Calculated properties

| formula | symmetry | system | experiment | functional | result |
|---|---|---|---|---|---|
| Bi2ZrO5 | Cmc21 | - | - | DD-RSH-CAM | calculated Eg^dir 4.642 eV |
| ScGaZnO4 | R3m | +1.5% biaxial strain in the (0001) plane | - | r²SCAN+D3(BJ)-ATM | calculated Eg^dir 2.987 eV |
| YZn3As3 | P63/mmc | same cell size and shape as YZn3P3 | - | HSE06 | calculated Eg^dir 1.652 eV |
| YScAlN3 | P3m1 | uniaxial strain ε = +1% along [0001] | - | PBEsol | calculated Eg^dir 1.412 eV |
| Al2Ga2PAs3 | Pmm2 | - | - | MS-B86bl | calculated Eg^dir 1.456 eV |
| Lu2OSeF2 | R-3m | biaxial ε∥ = +2%, (11-20) plane | - | HSE06 | calculated Eg^dir 3.545 eV |
| Cd3ZnSe3Te | Cm | uniaxial strain ε = +1.5% along [100] | - | HSE06 | calculated Eg^dir 1.274 eV; energy relative to the unstrained structure 1.019 meV atom⁻¹; longitudinal stress in uniaxial tension (+) or compression (−) 0.756 GPa |
| CsHO | Cmc21 | biaxial ε∥ = +1.5%, (001) plane | - | r2SCAN | calculated Eg^dir 4.462 eV |
| CaIn2O4 | Cmcm | same cell size and shape as CaSc2O4 | unstrained CaIn2O4 (Pnma): band gap = 3.2 eV (powder, approximate, RuO2-loaded photocatalyst) | GW (G₀W₀@r²SCAN) | calculated Eg^dir 3.947 eV |
| AuGaSSe | I212121 | - | - | HISS | calculated Eg^dir 1.253 eV; hole conductivity effective mass (directional harmonic mean) 0.361 m0 |
| CaWO4 | I41/a | - | - | DSH | calculated Eg^dir 7.375 eV |
| LuGaO3 | Imma | - | - | HSE06 | calculated Eg^dir 5.341 eV |